Simulation summary

P42/nmc tetragonal ZrO2, Be on 3.12% of cation sites, compensating O vacancies on 1.56% of O sites, +2% biaxial strain relative to the polar phase's (001) plane, lowest-energy orientation for this phase, one Zr31BeO63 SQS cell by DFT (LDA) (remark: not checked against measurements; the tetragonal cell is distorted, and is tetragonal only on average) -> computed electronic band gap (counting any defect levels) 4.11 eV
bilayer of GaSe-type Ga2SSe (Se-Ga-Ga-S from the bottom) on H-MoTe2 in AbA BaaB stacking, stacking order: bottom → top, anions: uppercase, in-plane lattices: strained to match by HSE06 on r2SCAN+rVV10 geometries (remark: not checked against measurements) -> computed electronic band gap 1.35 eV
tetragonal BaMg4Si3 [P4/mmm], crystal structure from r2SCAN by r2SCAN+SOC + Boltzmann transport with a constant mean free path (remark: the same calculation in r2SCAN missed its lab check) -> normal Hall coefficient at 295 K (low field along a, negative for n-type conduction) 107 ×10⁻¹⁰ m³/C, normal Hall coefficient at 295 K in a weak magnetic field parallel to c (negative for n-type conduction) -27.8 ×10⁻¹⁰ m³/C, direction-averaged initial slope dρ_H/dB of the ordinary Hall resistivity at 295 K (negative if electron-like) 62.1 ×10⁻¹⁰ m³/C
Al_Ru at the Σ7 (321)[-111] STGB in CsCl-type RuAl, boundary loaded with 1.0 solute atoms per nm² by DFT (PBEsol) (remark: not checked against measurements) -> E_seg at the most stable site vs. the same site type in bulk RuAl (negative if bound) -0.65 eV
aqueous cleavage of the Si-O bond of SiF2-O in the ring SiF2O(SiH2O)3 (a cluster model of SiO2) by water (helped by H3PO4), 3 added explicit waters, c(etchant) = 1 mol/L, along the associative path by LC-ωPBE-D3(BJ)/SMD//B3LYP-D4 (remark: this method missed its lab check) -> Gibbs free energy change from the separated reactants to the product complex at 25 °C 27.4 kJ mol⁻¹
zinc-blende GaAs [F-43m], V_Ga–Al_Ga center, in the energetically most favorable arrangement on its migration route by DFT (r2SCAN) (remark: a rival form or path lies close; this method missed its lab check) -> lowest principal value of the defect elastic dipole, q = -3, Fermi energy at the valence-band maximum (expansion positive) -6.0 eV, middle of the three eigenvalues of the elastic dipole P, charge state q = -3, Fermi level pinned at the VBM, P > 0 for expansion -5.9 eV, maximum eigenvalue of the elastic dipole tensor Pij for q = -3 and EF = E_VBM (positive = expansive) -5.8 eV
gaseous GaH2F, name: fluorodihydridogallium by binary-encounter-Bethe (BEB) theory on Hartree-Fock orbitals with an ωB97M-V threshold (remark: not checked against measurements) -> σ_ion (total, electron impact, 12 eV) 0.0217 Å², σ_ion (total, electron impact, 15 eV) 0.337 Å², σ_ion (total, electron impact, 20 eV) 1.20 Å², σ_ion (total, electron impact, 30 eV) 2.59 Å², σ_ion (total, electron impact, 50 eV) 3.90 Å², σ_ion (total, electron impact, 70 eV) 4.36 Å²
isolated Ru atom on a suspended pristine 1H-WSe2 monolayer by rev-vdW-DF2 on r2SCAN+rVV10 geometries (remark: the same calculation in r2SCAN+rVV10 missed its lab check) -> maximum binding energy over all sites, relative to the free atom (positive = bound) 2.51 eV, transition-state energy for penetration relative to the free atom -1.26 eV
w-InN with a 180° domain wall on (21-30), IDB* structure, kink-kink separation 2.5 cells, kink-mediated wall motion using the existing kinks, ε_biax = -4% (⊥ polar axis) by HSE06 on r2SCAN+rVV10 geometries (remark: not checked against measurements) -> γDW 280.8 mJ/m², domain-wall migration barrier per unit area 214.1 mJ/m²
amorphous Al2O3 with 7.2×10¹⁴ OH/cm², reaction AsH3 → AsH2* + H*, surface cell area 1.11 nm² by r2SCAN+rVV10 (remark: one patch of a glass that a learned potential made; the slab has a lower form) -> Bader partial charge on the reacting O atom in the transition-state structure -1.44 e, Bader partial charge on the reacting Al atom in the transition-state structure 2.56 e, Bader partial charge on the reacting As atom in the transition-state structure 1.00 e, Bader partial charge on the reacting H atom in the transition-state structure -0.58 e
HCl adsorbed on Si-terminated Mo3Si(110) by detailed balance with unit sticking on rev-vdW-DF2 (remark: this method missed its lab check on binding energies) -> common logarithm of the desorption rate coefficient k_des in s⁻¹ at 200 °C 11.6, common logarithm of the desorption rate coefficient k_des in s⁻¹ at 300 °C 12.0, common logarithm of the desorption rate coefficient k_des in s⁻¹ at 400 °C 12.2
wurtzite GaN, Ti_i, spin-polarized, total moment 1 μB at charge state +3 and 2 μB at charge state +2 by DFT (r2SCAN) (remark: such values missed their lab check) -> lattice relaxation energy in charge state +3, starting from the relaxed structure of charge state +2 0.73 eV
reaction dmbd* + O* → CH3C(CH)C(CH2)CH3* + OH* on Ru(0001), dmbd: 2,3-dimethylbutadiene by harmonic transition-state theory on optB88-vdW//rev-vdW-DF2 (remark: the same calculation in rev-vdW-DF2 missed its lab check on barriers) -> log10(kf/s⁻¹) at 200 °C, per site at unit coverages 0.0, log10(kf/s⁻¹) at 300 °C, per site at unit coverages 2.3, log10(kf/s⁻¹) at 400 °C, per site at unit coverages 4.0, log10 of the reverse reaction rate per site in s⁻¹ at unit coverages and 300 °C 4.5
free-standing Hf0.5Zr0.5O2 slab (parent phase: tetragonal P42/nmc, orientation: (112), cation layers: 3), hkl in the 3.6 × 3.6 × 5.2 Å cell setting, plane-by-plane Hf/Zr alternation, pristine surfaces, symmetry enforced by r2SCAN on r2SCAN+rVV10 geometries (remark: not checked against measurements; keeps its phase only while its symmetry is held) -> surface energy per unit area (mean of both faces) 1.89 J/m2, E − E(bulk monoclinic P21/c) 1554.4 meV per cation, absolute electrostatic potential energy difference between the vacuum regions on either side of the slab 0.00 eV
In-Ga-Zn oxide (amorphous, 2:1:1 metal atomic ratio), O atom (bonded to 2 In and 1 Ga at 1.85 to 2.18 Å), pristine structure from quench run 5 by DFT (r2SCAN) (remark: such values missed their lab check; a learned potential made the glass) -> oxygen-17 quadrupolar coupling C_Q 3.64 MHz, asymmetry ηQ of the quadrupole coupling tensor 0.54
the reaction CH3CH2CH3* → CH3CHCH3* + H* on Ni/Si-terminated NiSi(111) by r2SCAN+rVV10//rev-vdW-DF2 (remark: not checked against measurements) -> reaction energy with each species adsorbed separately -1.09 eV
2H-MoS2 [P63/mmc], interstitial Mn by r2SCAN+rVV10 (remark: a lower state may be missing) -> number of singly occupied orbitals in the +2 charge state 5, number of singly occupied orbitals in the +1 charge state 4, number of singly occupied orbitals in the -2 charge state 1, Mn local moment for q = +2 (PAW sphere) 4.29 μB, Mn local moment for q = +1 (PAW sphere) 4.02 μB, Mn local moment for q = -2 (PAW sphere) 2.39 μB
amorphous SiO2 with 4.1×10¹⁴ OH/cm², reaction O-H* + Hf(MeCp)2Me(OMe) → O-Hf(MeCp)2Me* + MeOH (Hf(MeCp)2Me(OMe) = methoxo(methyl)bis(methylcyclopentadienyl)hafnium) at a full inhibitor layer of (dimethylamino)trimethylsilane (bound by SiMe3(NMe2) + H* → SiC3H9* + C2H7N; 2.8 per nm²), surface cell area 1.45 nm² by r2SCAN+rVV10 (remark: one patch of a glass that a learned potential made; the slab has a lower form) -> Bader partial charge on the reacting H atom in the transition-state structure 0.68 e, Bader partial charge on the reacting Hf atom in the transition-state structure 2.26 e
P42/nmc tetragonal Hf0.5Zr0.5O2 containing 3.12% germanium on the metal sites, σ = 0, single SQS configuration, Zr16Hf15GeO64 by DFT (PBEsol) (remark: the same calculation in r2SCAN+rVV10 missed its lab check) -> ΔE vs. Pca2_1 22.0 meV per formula unit
gaseous HfCl3(NCO), name: trichloro(isocyanato)hafnium by ωB97M-V//ωB97X-D3(BJ) -> Hf 5d character of the excess-electron orbital in the relaxed anion 61 %, Hf 6s character of the excess-electron orbital in the relaxed anion 20 %, Cl 3p character of the excess-electron orbital in the relaxed anion 7 %, proportion of the added electron's orbital lying outside the occupied shells of the free atoms at the optimized anion geometry 8 %, root-mean-square radius of the excess electron's orbital at the optimized anion geometry 1.8 Å
rutile (100) TiO2/GeO2 SL, 1 cation planes alternating with 3, zero external stress, symmetry P2/m, a, b, c directions of undistorted rutile by r2SCAN+rVV10 (remark: not checked against measurements) -> unit cell parameter a 4.461 Å, lattice constant b 4.457 Å, c lattice parameter 2.885 Å, V/f.u. 28.69 Å^3, maximum deviation from 90° of the angles between lattice vectors 0.1 deg
Ge–O bond scission by HF in water for GeH(GeH3)2–OH (a cluster model of Ge), 3 additional explicit waters, etchant concentration 1 mol/L, direct mechanism with no adduct formation, alternative to the lowest-energy path located by ωB97M-V/SMD//B3LYP-D4 (remark: this method missed its lab check) -> Δ‡G at 25 °C (greatest increase from the reactants or any preceding local minimum) 67.6 kJ mol⁻¹
gas-phase ion-pair formation e⁻ + SeH(iPr) → SeH⁻ + iPr⁺ + e⁻ by PBE0-D3(BJ)//ωB97X-D3(BJ) (remark: not checked against measurements) -> thermochemical reaction threshold ΔE(0 K) 7.78 eV
gaseous Mo(dmae)2, name: bis(2-dimethylaminoethoxo)molybdenum by binary-encounter-Bethe (BEB) theory on Hartree-Fock orbitals with an ωB97M-V threshold (remark: not checked against measurements; Hartree-Fock's electronic state may differ from DFT's; a ground state's spin is unsure) -> σ_ion (total, electron impact, 8 eV) 0.424 Å², σ_ion (total, electron impact, 10 eV) 1.01 Å², σ_ion (total, electron impact, 12 eV) 2.28 Å², σ_ion (total, electron impact, 15 eV) 4.97 Å², σ_ion (total, electron impact, 20 eV) 11.6 Å², σ_ion (total, electron impact, 30 eV) 22.0 Å²